Relaxed structures from a DFT study of these cases:
- an In vacancy with added 2 H near the interface of amorphous HfO2 on amorphous In2O3
- an In vacancy near the interface of amorphous HfO2 on amorphous In2O3

They can include metastable forms and reference structures, such as a clean host or a free molecule. Learned potentials proposed many of the starting structures, and made any amorphous part.

A periodic cell (H2Hf40In51O158, charge -1), relaxed in r2SCAN:
251
Lattice="11 0 0 0 11 0 0 0 26.2338" pbc="T T T"
O 10.899 9.517 0.038
Hf 7.71 8.199 0.246
O 5.847 9.527 0.24
Hf 5.449 5.561 0.273
O 9.517 7.204 0.316
O 10.966 4.604 0.412
In 9.826 0.249 0.633
O 1.079 0.862 0.557
O 3.811 6.568 0.614
O 7.729 0.892 0.742
In 1.741 5.769 0.746
O 2.712 3.735 0.983
O 2.828 9.72 1.129
In 5.729 0.399 1.383
In 0.761 2.926 1.379
In 4.38 8.382 1.547
O 3.781 1.328 1.582
O 6.467 7.346 1.726
O 8.668 9.401 1.691
O 9.907 2.01 1.862
In 7.938 2.913 2.026
In 10.689 8.397 1.955
O 5.558 4.703 2.056
O 1.489 7.368 2.191
In 2.144 0.189 2.46
O 6.097 2.089 2.616
In 4.186 3.146 2.664
O 1.02 4.833 2.846
O 8.24 4.775 3.011
O 0.204 10.247 3.092
O 5.62 10.174 3.164
O 1.373 1.998 3.259
In 7.474 9.166 3.353
In 6.487 5.989 3.454
O 4.274 7.56 3.513
In 10.147 5.379 3.603
O 9.957 7.487 3.753
In 10.289 1.441 3.885
In 2.379 6.521 3.86
O 8.253 2.025 4.051
O 3.495 4.592 4.15
In 6.326 0.983 4.528
O 2.694 10.574 4.485
O 4.307 2.084 4.582
In 1.582 3.654 4.619
O 7.144 7.599 4.58
O 10.44 3.453 4.69
O 7.909 10.476 4.895
In 4.288 9.098 4.989
In 0.825 9.638 5.072
O 6.412 5.045 5.401
O 2.276 8.097 5.38
In 8.294 3.593 5.479
O 1.254 5.623 5.545
O 10.7 0.483 5.665
O 9.232 5.481 5.666
In 8.957 7.508 5.716
In 4.802 3.753 5.781
In 3.206 0.923 6.083
O 5.12 10.836 6.064
O 6.68 2.42 6.176
O 1.812 2.578 6.392
O 10.376 8.901 6.453
In 8.986 10.546 6.635
O 4.675 8.029 6.802
In 10.768 4.892 6.999
In 2.643 6.76 7.036
O 4.176 5.232 7.197
In 6.026 6.347 7.165
O 9.643 3.041 7.337
O 7.607 7.871 7.288
O 4.218 2.373 7.41
In 0.335 1.548 7.478
O 1.881 10.876 7.535
In 5.976 1.3 7.776
O 7.432 10.762 8.042
O 1.595 5.023 8.095
O 10.127 6.486 8.21
In 5.851 9.227 8.247
O 10.148 0.053 8.373
In 2.99 3.613 8.507
O 7.339 5.021 8.541
O 1.727 7.709 8.624
In 0.363 9.243 8.574
O 4.651 10.947 8.901
In 8.319 7.021 9.128
In 8.659 3.363 9.244
O 5.945 7.321 9.184
O 1.544 2.124 9.28
O 6.6 2.278 9.547
In 2.667 0.291 9.55
In 0.701 6.053 9.663
O 9.585 8.778 9.675
O 10.418 4.33 9.8
In 8.646 10.702 9.995
O 4.08 4.143 10.148
In 6.075 4.42 10.149
O 6.523 9.768 10.404
O 9.352 1.724 10.504
O 1.37 9.97 10.473
In 5.6 0.66 10.792
In 0.351 2.858 10.895
O 7.968 7.177 11.21
O 3.642 1.041 11.312
O 7.863 4.106 11.254
O 3.596 7.369 11.295
In 5.745 7.874 11.252
O 1.671 4.691 11.38
O 0.428 7.087 11.408
O 5.769 5.777 11.77
In 9.695 8.281 11.826
In 3.669 5.336 11.916
In 1.967 8.515 11.882
O 8.893 10.173 12.028
H 1.038 0.567 12.129
In 8.324 2.374 12.331
O 6.732 1.008 12.434
O 1.108 1.478 12.468
O 10.316 3.483 12.683
In 7.718 5.664 12.749
In 0.217 5.36 12.817
In 3.165 2.174 13.032
O 4.527 3.659 13.097
O 5.884 8.711 13.25
O 0.193 8.919 13.292
O 9.526 6.628 13.372
In 7.382 10.224 13.426
O 3.112 8.915 13.587
O 9.219 1.516 14.003
O 1.676 3.671 14.041
O 7.271 3.575 14.053
O 4.008 5.998 14.142
H 10.83 10.717 14.311
Hf 0.125 2.358 14.381
O 3.624 0.898 14.607
O 6.742 6.071 14.562
O 0.817 6.286 14.579
Hf 4.587 7.98 14.728
Hf 5.473 4.346 14.78
In 2.233 10.268 14.831
O 0.406 0.281 14.863
Hf 10.491 7.924 14.897
O 8.72 9.103 14.946
O 6.951 0.37 15.2
O 9.928 3.597 15.389
Hf 2.414 5.392 15.407
Hf 8.045 2.327 15.535
O 1.111 8.711 15.8
O 3.576 3.814 15.937
O 6.053 8.273 16.033
O 3.849 9.676 16.105
Hf 4.96 0.598 16.176
O 6.002 2.625 16.234
O 9.387 6.503 16.296
O 3.226 7.042 16.321
O 0.994 2.13 16.417
Hf 7.259 6.819 16.481
O 9.157 1.009 16.639
O 5.715 5.339 16.631
Hf 8.177 10.193 16.612
Hf 10.033 4.74 16.97
O 1.278 4.832 17.077
O 8.232 3.662 17.203
O 10.169 9.767 17.198
Hf 2.298 8.458 17.414
Hf 0.066 0.673 17.509
O 6.226 10.671 17.468
O 3.708 1.195 17.616
Hf 2.572 3.024 17.572
O 7.977 8.417 17.771
O 1.658 10.403 17.839
Hf 6.344 4.069 17.973
O 0.633 7.458 18.201
O 7.369 5.843 18.342
O 4.418 3.527 18.485
O 1.487 1.65 18.946
O 10.526 4.469 18.903
Hf 9.934 8.614 18.865
O 8.381 10.48 18.885
O 10.085 1.548 19.095
O 3.193 9.023 19.248
Hf 6.534 9.695 19.162
Hf 2.938 0.131 19.368
O 2.106 3.922 19.522
Hf 1.116 5.84 19.465
O 3.07 6.304 19.501
O 5.814 7.89 19.503
O 4.968 10.788 19.894
O 9.038 7.208 19.987
Hf 0.23 2.939 20.13
O 6.153 4.419 20.123
Hf 7.114 6.402 20.262
O 10.49 9.901 20.287
Hf 8.914 0.619 20.479
Hf 4.097 3.67 20.46
O 7.2 1.81 20.613
Hf 3.991 7.619 20.553
O 0.499 7.428 20.724
O 3.656 1.728 20.77
O 7.143 10.25 21.114
O 0.3 4.931 21.231
O 1.943 10.738 21.21
O 9.58 2.504 21.364
O 8.418 5.151 21.363
Hf 5.617 0.795 21.554
O 5.439 6.608 21.59
Hf 7.437 3.499 21.849
Hf 0.847 9.112 21.789
O 3.193 4.718 21.93
Hf 9.862 6.557 21.898
O 1.096 2.481 21.989
O 7.785 7.624 22.057
O 2.771 8.03 22.1
O 5.362 2.854 22.17
O 9.313 0.125 22.408
O 10.007 8.542 22.691
O 4.254 10.926 22.728
Hf 2.477 1.076 22.81
Hf 8.026 9.566 22.92
Hf 1.321 4.45 23.038
Hf 10.236 1.788 23.29
O 6.473 4.773 23.252
O 0.594 6.45 23.287
Hf 6.525 6.791 23.442
O 6.778 0.324 23.541
O 8.219 2.769 23.521
Hf 4.435 4.411 23.583
O 6.157 8.825 23.688
O 0.819 0.578 23.788
O 2.985 2.837 23.808
O 9.136 6.307 23.945
O 1.158 9.02 23.874
O 10.76 3.65 24.021
O 4.608 6.426 24.111
Hf 2.628 7.306 24.082
O 2.53 5.236 24.466
Hf 5.032 10.316 24.556
Hf 10.471 7.879 24.74
O 8.588 9.052 24.842
O 3.139 0.454 24.861
O 3.527 8.936 24.926
O 9.376 1.121 25.025
Hf 7.441 1.771 25.107
In 9.392 4.738 25.32
O 4.949 3.914 25.502
O 6.891 6.582 25.503
O 5.48 1.169 25.578
Hf 1.807 10.109 25.586
O 1.274 7.352 25.665
In 3.538 2.273 25.869
O 7.859 3.579 26.173

A periodic cell (H2Hf40In51O158, net moment 1 μB), relaxed in r2SCAN:
251
Lattice="11 0 0 0 11 0 0 0 26.2338" pbc="T T T"
O 10.911 9.517 0.028
Hf 7.722 8.204 0.229
O 5.859 9.526 0.207
Hf 5.462 5.574 0.275
O 9.523 7.199 0.289
O 10.978 4.611 0.43
O 1.097 0.86 0.543
In 9.838 0.255 0.598
O 3.822 6.58 0.597
O 7.743 0.9 0.715
In 1.75 5.784 0.755
O 2.724 3.743 0.969
O 2.842 9.72 1.106
In 5.745 0.401 1.351
In 0.785 2.924 1.378
In 4.397 8.391 1.54
O 3.796 1.331 1.558
O 6.487 7.338 1.709
O 8.689 9.405 1.669
O 9.933 2.001 1.842
In 7.963 2.898 2.016
In 10.707 8.416 1.96
O 5.56 4.706 2.05
O 1.496 7.377 2.203
In 2.164 0.181 2.448
O 6.113 2.09 2.592
In 4.194 3.144 2.655
O 1.051 4.846 2.865
O 8.24 4.74 3.058
O 0.231 10.244 3.128
O 5.652 10.162 3.12
O 1.403 1.994 3.259
In 7.498 9.149 3.33
In 6.484 5.983 3.449
O 4.289 7.544 3.497
In 10.161 5.365 3.595
O 9.906 7.463 3.705
In 10.317 1.399 3.863
In 2.391 6.515 3.873
O 8.283 1.978 4.023
O 3.508 4.583 4.163
In 6.364 0.966 4.486
O 2.748 10.55 4.451
O 4.333 2.078 4.56
In 1.587 3.648 4.638
O 7.117 7.601 4.578
O 10.445 3.432 4.652
O 7.945 10.433 4.891
In 4.327 9.069 4.982
In 0.897 9.663 5.134
In 8.339 3.582 5.44
O 6.435 5.034 5.392
O 2.314 8.079 5.407
O 1.276 5.609 5.587
O 10.721 0.482 5.675
O 9.278 5.481 5.706
In 8.951 7.508 5.664
In 4.827 3.735 5.774
In 3.245 0.92 6.035
O 5.173 10.823 6.009
O 6.715 2.416 6.133
O 1.84 2.578 6.417
O 10.398 8.858 6.452
In 9.026 10.534 6.629
O 4.726 7.99 6.788
In 10.793 4.906 7.066
In 6.062 6.306 7.134
In 2.672 6.715 7.06
O 4.215 5.19 7.228
O 9.683 3.026 7.337
O 7.647 7.835 7.29
O 4.257 2.33 7.398
O 1.922 10.845 7.418
In 0.365 1.52 7.498
In 6.023 1.254 7.697
O 7.478 10.736 8.043
O 1.631 4.997 8.149
In 5.935 9.171 8.195
O 10.178 6.473 8.348
O 10.198 10.985 8.384
In 2.99 3.534 8.495
O 7.37 4.992 8.537
In 0.3 9.087 8.567
O 1.76 7.645 8.663
O 4.713 10.847 8.81
In 8.313 6.979 9.146
In 8.715 3.334 9.248
O 5.98 7.277 9.178
O 1.579 2.04 9.314
In 2.683 0.172 9.427
O 6.627 2.256 9.486
O 9.547 8.749 9.743
O 10.512 4.21 9.816
In 0.758 5.98 9.775
In 8.709 10.687 10.028
In 6.051 4.383 10.09
O 4.06 4.018 10.194
O 6.633 9.703 10.431
O 1.36 9.888 10.352
O 9.342 1.678 10.546
In 5.684 0.587 10.639
In 0.414 2.771 11.017
O 3.72 0.763 11.19
O 7.85 4.115 11.212
O 7.948 7.139 11.244
In 5.724 7.801 11.223
O 3.608 7.324 11.282
O 1.646 4.741 11.482
O 0.443 7.153 11.485
O 5.749 5.702 11.769
In 2.034 8.553 11.779
In 3.653 5.299 11.931
In 9.656 8.226 11.867
O 8.948 10.171 12.171
O 6.729 0.963 12.343
In 8.268 2.407 12.312
O 1.269 1.758 12.72
O 10.23 3.517 12.685
In 7.723 5.63 12.726
In 3.338 1.93 12.809
In 0.208 5.417 12.943
O 4.308 3.656 13.175
O 5.764 8.637 13.206
H 10.669 9.974 13.259
In 7.191 10.132 13.325
O 9.523 6.681 13.445
O 0.131 9.135 13.406
H 9.379 0.443 13.484
O 2.994 8.975 13.572
O 9.315 1.338 13.875
O 7.091 3.291 14.006
O 4.039 6.05 14.231
Hf 0.191 2.456 14.393
O 1.276 4.144 14.382
O 3.772 0.865 14.517
O 6.876 5.827 14.585
O 0.912 6.686 14.554
Hf 5.404 4.284 14.8
Hf 4.464 8.053 14.778
In 2.171 10.38 14.783
O 8.579 8.983 14.853
O 6.918 0.309 15.124
Hf 10.343 7.895 15.135
O 9.594 3.482 15.205
O 0.712 0.658 15.334
Hf 2.375 5.539 15.468
Hf 7.944 2.258 15.573
O 3.487 3.88 15.947
O 1.07 8.799 15.906
O 6.037 8.161 15.957
O 3.785 9.742 16.111
Hf 4.899 0.596 16.178
O 5.958 2.591 16.293
O 9.47 6.346 16.298
O 3.183 7.225 16.336
Hf 7.269 6.72 16.447
Hf 8.1 10.107 16.509
O 9.118 0.885 16.573
O 5.701 5.284 16.63
O 0.532 2.71 16.702
Hf 10.146 4.441 16.892
O 10.179 9.558 16.926
O 1.348 5.11 17.218
O 8.224 3.536 17.258
Hf 0.084 0.729 17.37
O 6.217 10.62 17.401
O 3.595 1.26 17.54
Hf 2.554 3.158 17.639
Hf 2.319 8.475 17.632
O 7.968 8.355 17.686
Hf 6.357 4.038 18.003
O 1.549 10.384 17.967
O 0.576 7.565 18.217
O 7.342 5.82 18.329
O 4.404 3.55 18.511
Hf 9.868 8.634 18.833
O 8.435 10.406 18.793
O 1.502 1.724 18.889
O 10.492 4.44 18.876
O 10.093 1.528 19.044
Hf 6.522 9.724 19.141
O 2.954 6.562 19.29
O 3.309 9.153 19.297
Hf 2.933 0.222 19.391
Hf 1.051 5.866 19.395
O 2.123 4.009 19.549
O 5.82 7.929 19.497
O 5.027 10.934 19.822
O 9.044 7.215 19.945
Hf 0.212 2.946 20.108
O 6.161 4.411 20.127
Hf 7.118 6.408 20.245
O 10.44 9.896 20.284
Hf 8.944 0.601 20.43
Hf 4.125 3.659 20.498
Hf 3.986 7.626 20.545
O 7.225 1.815 20.578
O 0.497 7.436 20.732
O 3.607 1.749 20.797
O 7.177 10.257 21.062
O 0.278 4.939 21.204
O 1.909 10.767 21.183
O 9.585 2.497 21.329
O 8.426 5.16 21.327
O 5.433 6.608 21.545
Hf 5.66 0.803 21.561
Hf 7.461 3.501 21.82
Hf 0.824 9.128 21.774
O 3.223 4.777 21.891
Hf 9.87 6.56 21.887
O 1.094 2.499 21.97
O 7.79 7.624 22.026
O 2.77 8.046 22.073
O 5.381 2.845 22.151
O 9.321 0.139 22.377
O 10.003 8.549 22.683
O 4.256 10.919 22.685
Hf 2.485 1.088 22.794
Hf 8.043 9.572 22.897
Hf 1.32 4.462 23.006
O 6.471 4.785 23.212
Hf 10.244 1.798 23.267
O 0.59 6.452 23.277
Hf 6.537 6.797 23.428
O 6.783 0.335 23.491
O 8.232 2.782 23.498
Hf 4.438 4.437 23.583
O 6.164 8.837 23.64
O 0.823 0.589 23.771
O 2.999 2.856 23.771
O 9.133 6.31 23.924
O 1.159 9.025 23.858
O 10.773 3.664 24.008
O 4.615 6.45 24.079
Hf 2.629 7.317 24.064
O 2.542 5.246 24.429
Hf 5.038 10.317 24.525
Hf 10.477 7.883 24.73
O 3.151 0.468 24.832
O 8.589 9.06 24.821
O 3.531 8.949 24.897
O 9.38 1.125 24.995
Hf 7.453 1.794 25.09
In 9.418 4.759 25.321
O 5.496 1.174 25.543
O 4.964 3.93 25.489
O 6.892 6.595 25.481
Hf 1.817 10.122 25.568
O 1.284 7.351 25.651
In 3.553 2.282 25.849
O 7.883 3.587 26.163

A periodic cell (H2Hf40In51O158, charge +4, net moment 1 μB), relaxed in HSE06:
251
Lattice="11 0 0 0 11 0 0 0 26.2338" pbc="T T T"
O 10.858 9.507 0.021
Hf 7.717 8.145 0.231
Hf 5.511 5.528 0.253
O 9.506 7.194 0.307
O 5.781 9.507 0.298
O 10.956 4.526 0.361
O 3.806 6.456 0.514
In 9.807 0.245 0.646
O 1.03 0.852 0.583
In 1.747 5.646 0.551
O 7.708 0.877 0.753
O 2.68 3.664 0.998
O 2.714 9.688 1.135
In 4.238 8.312 1.304
In 5.705 0.376 1.411
In 0.715 2.896 1.412
O 3.765 1.293 1.615
O 6.431 7.193 1.556
O 8.638 9.377 1.685
O 9.88 1.968 1.942
In 10.73 8.35 1.882
In 7.92 2.87 1.993
O 5.559 4.649 2.036
O 1.437 7.16 2.074
In 2.102 0.184 2.455
O 6.096 2.066 2.628
In 4.199 3.124 2.65
O 0.891 4.666 2.868
O 8.216 4.721 3.129
O 0.265 10.13 3.082
O 1.3 1.941 3.334
In 6.4 6.067 3.332
O 4.264 7.558 3.323
O 5.647 10.275 3.337
In 7.511 9.322 3.366
In 10.148 5.417 3.602
In 2.4 6.469 3.725
O 9.981 7.487 3.703
In 10.254 1.519 3.996
O 8.232 2.039 4.07
O 3.439 4.575 4.108
O 7.12 7.658 4.446
O 2.754 10.595 4.536
In 6.357 1.054 4.586
O 4.35 2.111 4.624
In 1.559 3.628 4.605
In 4.271 9.091 4.777
O 10.372 3.502 4.951
In 0.854 9.627 5.02
O 7.954 10.499 5
In 8.108 3.819 5.198
O 2.299 8.051 5.246
O 6.273 5.148 5.254
O 1.184 5.633 5.476
In 8.934 7.64 5.556
O 10.774 0.515 5.721
O 9.14 5.608 5.723
In 4.731 3.812 5.789
In 3.284 0.98 6.098
O 6.691 2.618 6.172
O 5.259 10.982 6.28
O 1.896 2.653 6.411
O 10.426 8.91 6.448
O 4.742 8.179 6.641
In 9.082 10.604 6.69
In 10.712 4.822 6.847
In 6 6.519 6.851
In 2.493 6.692 6.878
O 4.104 5.364 7.108
O 7.609 8.072 7.132
In 0.454 1.654 7.548
O 4.255 2.466 7.492
O 2.028 10.997 7.569
In 6.127 1.554 7.845
O 9.925 3.115 7.793
In 5.895 9.567 7.798
O 1.458 5.053 8.109
O 7.61 10.987 8.196
O 10.306 0.12 8.397
In 2.969 3.74 8.511
O 6.923 5.649 8.502
O 1.612 7.693 8.451
In 0.554 9.425 8.468
O 9.748 5.874 8.613
In 8.204 7.333 9.038
O 4.931 0.136 9.154
O 1.611 2.213 9.414
In 2.864 0.465 9.51
O 6.39 8.507 9.459
O 6.641 2.525 9.61
In 9.29 3.887 9.595
In 0.578 6.263 9.571
O 9.802 8.751 9.606
In 6.142 4.537 10.016
In 8.942 10.941 9.979
O 4.12 4.221 10.124
O 1.63 10 10.228
O 9.64 1.881 10.693
O 10.963 4.578 10.671
In 5.516 1.29 10.868
O 3.674 7.234 11.056
O 7.993 4.222 11.23
O 8.03 7.181 11.189
In 5.708 7.829 11.204
In 0.642 2.644 11.292
O 3.577 1.22 11.379
O 0.635 7.179 11.497
In 2.242 8.575 11.518
O 5.869 5.809 11.693
In 9.724 8.224 11.712
O 8.706 10.039 11.822
In 3.81 5.32 11.955
O 6.944 0.952 12.207
O 2.079 4.159 12.211
In 8.384 2.476 12.393
In 0.262 5.353 12.74
In 7.784 5.767 12.716
O 10.227 3.504 12.946
O 0.675 9.895 12.919
O 4.817 3.657 13.018
O 5.732 8.773 13.032
In 3.219 2.429 13.057
O 1.277 1.665 13.194
O 3.047 9.098 13.332
In 7.234 10.154 13.321
O 9.667 6.665 13.392
O 10.65 9.31 13.45
H 9.594 0.477 13.903
O 9.343 1.391 14.051
O 3.92 6.108 14.066
O 7.293 3.199 14.156
In 2.252 10.695 14.361
O 3.84 1.03 14.49
O 6.842 5.786 14.544
Hf 0.098 2.68 14.631
O 0.935 4.558 14.635
Hf 4.324 8.092 14.607
Hf 5.54 4.148 14.802
O 8.473 8.969 14.775
O 1.051 7.103 14.885
O 6.925 0.243 15.143
H 10.863 10.539 15.172
Hf 10.088 7.818 15.252
O 0.496 0.227 15.395
O 1.103 8.443 15.451
Hf 2.498 5.485 15.556
Hf 7.922 2.07 15.73
O 3.526 3.761 15.7
O 5.934 8.255 15.678
O 9.569 3.419 15.776
O 3.581 9.793 15.921
Hf 4.867 0.547 16.197
O 5.879 2.519 16.248
O 9.124 6.349 16.258
O 3.331 7.223 16.295
Hf 6.993 6.778 16.406
O 0.991 2.352 16.507
O 9.177 0.684 16.625
Hf 8.046 9.972 16.566
O 5.628 5.257 16.664
O 9.954 9.07 16.9
Hf 2.321 8.595 17.347
Hf 9.282 4.617 17.362
O 1.901 5.017 17.408
Hf 0.114 0.804 17.506
O 6.217 10.669 17.469
O 3.598 1.075 17.604
O 7.946 3.099 17.593
Hf 2.565 3.065 17.665
O 7.544 8.306 17.654
Hf 6.194 3.95 18.05
O 1.326 10.288 17.985
O 0.78 7.441 18.078
O 7.573 5.564 18.239
O 4.374 3.354 18.541
O 10.647 4.424 18.717
O 8.514 10.228 18.821
O 1.488 1.657 18.934
Hf 10.132 8.575 18.954
O 10.046 1.573 19.062
O 3.231 9.006 19.103
Hf 6.556 9.617 19.141
Hf 1.256 5.799 19.338
Hf 2.928 0.115 19.436
O 5.809 7.815 19.444
O 2.123 3.846 19.636
O 3.17 6.22 19.639
O 9.01 7.231 19.856
O 4.95 10.673 19.936
O 6.076 4.452 20.085
Hf 0.216 2.931 20.169
Hf 7.119 6.383 20.243
O 10.523 9.947 20.338
Hf 8.923 0.551 20.444
Hf 4.072 3.639 20.534
O 0.435 7.485 20.548
O 7.197 1.771 20.611
Hf 4.02 7.651 20.551
O 3.657 1.66 20.775
O 7.19 10.217 21.05
O 0.279 4.914 21.133
O 1.956 10.697 21.217
O 8.428 5.105 21.257
O 9.578 2.446 21.358
O 5.448 6.627 21.542
Hf 5.63 0.744 21.557
Hf 7.439 3.465 21.846
Hf 9.882 6.522 21.84
Hf 0.853 9.078 21.8
O 1.098 2.451 21.978
O 3.191 4.683 21.98
O 7.793 7.542 22.003
O 5.356 2.825 22.142
O 2.757 8.05 22.062
O 9.282 0.105 22.391
O 9.995 8.498 22.65
O 4.244 10.917 22.745
Hf 2.481 1.062 22.831
Hf 8.024 9.535 22.897
Hf 1.315 4.442 22.996
O 0.674 6.468 23.121
O 6.452 4.768 23.183
Hf 10.221 1.747 23.296
Hf 6.462 6.791 23.401
O 6.761 0.298 23.512
O 8.203 2.758 23.523
Hf 4.431 4.367 23.613
O 6.138 8.82 23.639
O 0.815 0.556 23.8
O 2.99 2.803 23.819
O 9.259 6.242 23.903
O 1.138 9.007 23.865
O 10.754 3.626 23.958
O 4.565 6.395 24.047
Hf 2.601 7.289 24.046
O 2.477 5.207 24.481
Hf 5.01 10.299 24.552
Hf 10.445 7.857 24.705
O 8.56 8.99 24.8
O 3.131 0.435 24.879
O 9.354 1.099 25.031
O 3.496 8.905 24.961
Hf 7.423 1.743 25.107
In 9.398 4.665 25.266
O 6.914 6.55 25.405
O 4.964 3.864 25.503
O 5.476 1.119 25.59
O 1.222 7.294 25.597
Hf 1.751 10.126 25.564
In 3.537 2.243 25.883
O 7.859 3.562 26.176

A periodic cell (H2Hf40In51O158, charge +4, net moment 1 μB), relaxed in HSE06:
251
Lattice="11 0 0 0 11 0 0 0 26.2338" pbc="T T T"
O 10.884 9.523 0.017
Hf 5.346 5.537 0.132
Hf 7.737 8.229 0.243
O 10.949 4.547 0.327
O 9.508 7.238 0.311
O 5.798 9.552 0.262
In 9.803 0.25 0.622
O 1.073 0.875 0.554
O 3.745 6.563 0.597
O 7.707 0.911 0.734
In 1.678 5.71 0.683
O 2.692 3.72 0.976
O 2.743 9.705 1.14
In 5.721 0.43 1.386
In 0.731 2.911 1.364
In 4.325 8.395 1.398
O 3.78 1.339 1.591
O 8.677 9.475 1.683
O 6.559 7.552 1.833
O 9.906 1.981 1.885
In 7.954 2.874 1.945
In 10.674 8.434 1.914
O 5.551 4.774 1.958
O 1.326 7.204 2.192
In 2.132 0.211 2.444
O 6.109 2.15 2.599
In 4.222 3.181 2.61
O 0.868 4.678 2.821
O 8.25 4.708 3.105
O 0.256 10.204 3.102
O 1.321 1.976 3.298
In 6.502 6.034 3.31
In 7.412 9.151 3.301
O 5.652 10.306 3.268
O 4.22 7.656 3.394
In 10.162 5.473 3.596
O 9.794 7.524 3.659
In 2.426 6.547 3.777
In 10.293 1.492 3.924
O 8.269 1.992 4.021
O 3.447 4.596 4.072
In 6.389 1.008 4.526
O 2.743 10.626 4.511
O 4.376 2.097 4.585
In 1.562 3.661 4.569
O 6.991 7.599 4.609
O 10.382 3.509 4.934
In 4.284 9.149 4.878
O 7.938 10.39 4.937
In 0.866 9.679 5.037
In 8.159 3.764 5.175
O 6.322 5.053 5.226
O 2.294 8.114 5.319
O 1.198 5.672 5.443
In 8.897 7.676 5.577
O 10.777 0.548 5.696
In 4.744 3.787 5.739
O 9.145 5.629 5.706
In 3.289 0.991 6.063
O 6.745 2.517 6.134
O 5.201 10.839 6.191
O 1.916 2.673 6.377
O 10.417 8.928 6.44
In 9.071 10.636 6.609
O 4.691 8.11 6.747
In 10.721 4.862 6.827
In 6.042 6.506 6.759
In 2.561 6.729 6.904
O 4.126 5.328 7.058
O 7.592 8.101 7.178
O 4.281 2.441 7.445
In 0.465 1.679 7.51
O 2.029 10.998 7.542
In 6.143 1.559 7.84
O 9.937 3.147 7.777
In 5.887 9.536 7.826
O 7.613 0.003 8.143
O 1.49 5.059 8.06
O 10.314 0.131 8.327
In 0.548 9.431 8.446
In 3.002 3.737 8.461
O 6.892 5.712 8.51
O 1.605 7.7 8.463
O 9.762 5.913 8.63
O 4.934 0.148 9.107
In 8.197 7.352 9.055
O 1.629 2.217 9.373
In 2.865 0.466 9.486
O 6.644 2.517 9.606
In 9.309 3.877 9.598
In 0.632 6.213 9.557
O 6.512 8.686 9.582
O 9.757 8.843 9.646
In 8.936 10.961 9.878
In 6.164 4.534 10.006
O 4.138 4.234 10.08
O 1.631 9.995 10.221
O 10.989 4.549 10.639
O 9.643 1.825 10.673
In 5.527 1.268 10.863
O 3.726 7.223 11.021
O 8.014 4.189 11.225
O 8.043 7.2 11.226
In 5.744 7.817 11.216
In 0.67 2.626 11.272
O 3.591 1.21 11.355
O 0.71 7.136 11.466
In 2.299 8.565 11.479
O 5.9 5.792 11.694
In 9.802 8.113 11.679
In 3.832 5.297 11.941
O 8.925 10.117 11.917
O 7.026 0.835 12.105
O 2.104 4.144 12.173
In 8.426 2.43 12.432
H 9.525 10.698 12.409
In 7.814 5.712 12.736
In 0.306 5.308 12.761
O 10.276 3.472 12.886
O 4.8 3.624 13.005
O 5.725 8.814 13.016
O 0.56 9.993 12.955
O 1.273 1.632 13.135
In 3.201 2.397 13.068
O 2.996 9.052 13.336
O 9.694 6.625 13.381
O 10.796 9.033 13.37
In 7.214 10.166 13.406
O 9.298 1.414 14.099
O 7.261 3.253 14.097
O 3.926 6.085 14.061
In 2.203 10.63 14.41
O 3.792 0.983 14.493
O 6.835 5.807 14.541
Hf 0.011 2.555 14.597
O 0.95 4.518 14.621
Hf 4.312 8.081 14.621
Hf 5.522 4.167 14.787
O 8.526 9.045 14.759
O 1.051 7.113 14.935
H 10.628 10.921 14.924
O 6.89 0.261 15.163
O 0.413 0.296 15.342
Hf 10.105 7.854 15.271
Hf 2.477 5.454 15.547
O 1.117 8.45 15.506
Hf 7.973 2.094 15.649
O 5.958 8.265 15.631
O 3.517 3.74 15.703
O 9.582 3.486 15.756
O 3.582 9.769 15.926
Hf 4.875 0.577 16.189
O 5.881 2.533 16.206
O 9.108 6.381 16.255
O 3.347 7.203 16.293
Hf 6.988 6.778 16.406
O 0.959 2.348 16.516
Hf 8.041 10.001 16.588
O 9.155 0.704 16.665
O 5.619 5.263 16.654
O 9.938 9.065 16.933
Hf 9.285 4.635 17.353
O 1.895 5.014 17.408
Hf 2.351 8.564 17.378
Hf 0.105 0.787 17.495
O 6.195 10.661 17.471
O 3.598 1.079 17.6
Hf 2.551 3.049 17.643
O 7.953 3.121 17.558
O 7.5 8.316 17.654
O 1.369 10.285 17.929
Hf 6.198 3.949 18.026
O 0.784 7.438 18.106
O 7.559 5.574 18.239
O 4.372 3.354 18.518
O 10.64 4.427 18.728
O 8.495 10.218 18.827
O 1.481 1.634 18.935
Hf 10.133 8.559 18.967
O 10.047 1.56 19.059
Hf 6.536 9.605 19.14
O 3.225 8.98 19.154
Hf 1.258 5.784 19.345
Hf 2.925 0.103 19.424
O 5.794 7.803 19.497
O 2.116 3.829 19.622
O 3.181 6.199 19.653
O 9.007 7.213 19.856
O 4.945 10.689 19.913
O 6.071 4.454 20.077
Hf 0.212 2.921 20.154
Hf 7.107 6.374 20.255
O 10.533 9.941 20.329
Hf 8.91 0.551 20.427
Hf 4.064 3.631 20.502
O 7.189 1.766 20.588
O 0.434 7.475 20.582
Hf 4.022 7.609 20.608
O 3.646 1.655 20.774
O 7.171 10.212 21.047
O 0.292 4.917 21.139
O 1.964 10.674 21.215
O 9.565 2.452 21.339
O 8.421 5.104 21.269
Hf 5.62 0.741 21.538
O 5.458 6.605 21.63
Hf 7.444 3.45 21.827
Hf 9.864 6.526 21.846
Hf 0.85 9.076 21.815
O 1.082 2.439 21.972
O 3.186 4.678 21.951
O 7.796 7.55 21.992
O 5.356 2.831 22.123
O 2.736 7.987 22.11
O 9.278 0.102 22.367
O 9.992 8.502 22.659
O 4.248 10.895 22.723
Hf 2.483 1.051 22.812
Hf 8.018 9.535 22.888
Hf 1.303 4.437 22.994
O 6.484 4.737 23.223
O 0.548 6.423 23.211
Hf 10.224 1.734 23.27
O 6.759 0.28 23.493
O 8.208 2.729 23.491
Hf 6.583 6.745 23.471
Hf 4.433 4.363 23.56
O 6.169 8.779 23.671
O 0.815 0.526 23.766
O 2.975 2.804 23.798
O 10.738 3.618 23.944
O 9.078 6.274 23.913
O 1.144 8.974 23.883
Hf 2.621 7.286 24.106
O 4.657 6.343 24.197
O 2.512 5.221 24.421
Hf 5.028 10.291 24.537
Hf 10.442 7.857 24.719
O 8.585 9.034 24.802
O 3.137 0.43 24.85
O 9.356 1.087 25.006
O 3.514 8.908 24.956
Hf 7.423 1.741 25.079
In 9.387 4.665 25.233
O 4.93 3.833 25.465
O 5.475 1.129 25.555
O 6.865 6.597 25.571
O 1.228 7.289 25.629
Hf 1.774 10.121 25.569
In 3.504 2.239 25.86
O 7.875 3.545 26.132
